DFT results

- hydroxylated anatase TiO2(001), with 4.7 terminal OH per nm², Ti atom (in C6H18N3O3Ti; bonded to 3 N, and to O of the surface) of the adsorbed product of the step O-Ti(NMe2)3* + O3 → O-Ti(NMe2)2(NMeCH2-OOOH)* (earlier: Ti(NMe2)4 binds at O-H and loses NMe2 as HNMe2), coverage 0.78 per nm²: r²SCAN ΔSCF on r²SCAN+rVV10 geometries (remark: its lab check passed, but had no case like this; the real surface's full reconstruction is left out; its calibration, in a metal, may not carry over; the product may have lower forms; less sure for a transition metal in a compound) Ti 2p3/2 binding energy (referenced to the vacuum level of the adsorbate-free surface, calibrated to one measured line) 461.43 eV